First-principles data

As1 F6 Rb1 (11-20) surface (space group R-3, #148), film thickness 3.9 Å by HSE03 => computed min. direct gap 7.461 eV